| compound | symmetry | theory | density of states within about 0.2 eV of the Fermi level [states/eV per atom] | shear modulus (Hill average) [GPa] | Young's modulus (Hill average) [GPa] | elastic constant C11 [GPa] | elastic constant C12 [GPa] | elastic constant C13 [GPa] |
|---|---|---|---|---|---|---|---|---|
| In4Ag2PdLa | R-3m, no. 166 | PBEsol | 0.432 | 21.66 | 59.38 | 134.3 | 74.44 | 53.76 |